DFT results

compound, symmetry, case, method, remark, surface energy γ [J m-2], experiment
Sc4Pt2CuZn, R-3m, "(11-20) surface, 11.5 Å film", PBEsol, -, 1.4, -
rhombohedral Au6CuSn12, R-3, "(0001) facet, 7.6 Å film", PBEsol, -, 0.5, -
tetragonal CoPtNi2, P4mm, "(110) facet, 7.4 Å film", HSE06, doubtful: it includes the strain energy of another functional's geometry, 1.7, -
rhombohedral TiCu2Al4, R3m, "(11-20) facet, 7.0 Å film", PBEsol, -, 1.4, -
Y2PtTe, R-3m, "(11-20) surface, 8.2 Å film", HSE06, doubtful: it includes the strain energy of another functional's geometry, 0.9, -
rhombohedral YTaN2, R-3m, "(10-10) facet, 4.6 Å film", BLYP, doubtful: it includes the strain energy of another functional's geometry, 1.8, -
orthorhombic Ra2AuO3, Immm, "(100) facet, 7.7 Å film", HSE06, doubtful: it includes the strain energy of another functional's geometry, 0.7, -
monoclinic Mg2Au2Ag3, C2/m, "(100) facet, 4.4 Å film", r2SCAN, -, 1.1, -
Mg2Cd3Se2Te3, Cm, "(010) surface, 6.7 Å film", PBEsol, -, 0.4, -
tetragonal LiGaO2, I-42d, "(110) facet, 7.9 Å film", PBEsol, -, 1.3, -
tetragonal Ca4ZnAl, P4/mmm, "(110) facet, 10.4 Å film", HSE06, doubtful: it includes the strain energy of another functional's geometry, 0.6, -
TiNbCN, C2/m, "(001) surface, 15.5 Å film", r2SCAN, -, 1.9, -
tetragonal ordered Sr0.8Ca0.2Te, I4/mmm, "(110) facet, 6.6 Å film", r2SCAN+D4, doubtful: it includes the strain energy of another functional's geometry, 0.4, -
AgAlO2, P63/mmc, "(10-10) surface, 5.0 Å film", r2SCAN, -, 1.0, -
face-centered cubic Al, -, "(001) facet, 12.0 Å film", r2SCAN, -, 1.1, Al (Fm-3m): mean surface energy 0.98 J/m² (crystal-vapor)
PbFCl-type NdSF, -, "(001) facet, 6.8 Å film", PBEsol, -, 0.6, -
tetragonal CaPtGeSi2, I4mm, "(100) facet, 6.4 Å film", PBEsol, -, 1.0, -
Sc4ZrNi5, P4/mmm, "(101) surface, 12.2 Å film", r2SCAN, -, 1.9, -
V2Pd5, C2/c, "(001) surface, 7.0 Å film", PET-OMat-S (machine-learned potential), -, 1.8, -
rhombohedral NbV2C2, R-3m, "(11-20) facet, 6.0 Å film", LDA, doubtful: it includes the strain energy of another functional's geometry, 3.7, -
monoclinic Y6SbTe3S2, C2/m, "(010) facet, 6.2 Å film", PBEsol, -, 1.0, -
Rh3Cu, I4/mmm, "(100) surface, 9.3 Å film", r2SCAN, -, 2.4, -
rhombohedral Mg2Au4AgAl, R-3m, "(11-20) facet, 9.1 Å film", PBEsol, -, 1.0, -
tetragonal KGaPo2, I4/mcm, "(101) facet, 8.2 Å film", HSE12, doubtful: it includes the strain energy of another functional's geometry, 0.2, -
monoclinic MgCdHgTe3, Cm, "(010) facet, 6.9 Å film", SCAN+rVV10, doubtful: it includes the strain energy of another functional's geometry, 0.3, -
PtCu3, I4/mmm, "(100) surface, 7.4 Å film", MEAM (force field), -, 1.7, -
Ba3RuN3, P63/m, "(0001) surface, 5.5 Å film", r2SCAN+SOC, doubtful: it includes the strain energy of another functional's geometry, 0.5, -
trigonal Cr2InCl6, P-31m, "(10-11) facet, 12.7 Å film", r2SCAN, -, 0.1, -
hexagonal La3CoGa3Ge2, P-62m, "(10-10) facet, 12.4 Å film", PBEsol, -, 1.0, -
KGeO6I, P312, "(11-20) surface, 10.1 Å film", HSE06, -, 0.9, -
tetragonal PtNi2Ga, I-4m2, "(100) facet, 7.5 Å film", PET-OMat-S (machine-learned potential), -, 1.8, -
Mg4IrCu2, R-3m, "(0001) surface, 14.1 Å film", r2SCAN, -, 0.9, -